First-principles data

compound & symmetry & case & functional & distance from the Si atom to its nearest neighbour, As (charge +1) [Å] & displacement of the Si atom from the lattice site (charge +1) [Å] \\
\hline
Al$_{8}$SbAs$_{7}$ & F$\bar{4}$3m, cubic & silicon replacing aluminum (Si$_{Al}$), ordered alloy, 16e site, 3 As + 1 Sb neighbours at a mean 2.49 Å & HSE06 hybrid DFT & 2.39 & 0.02 \\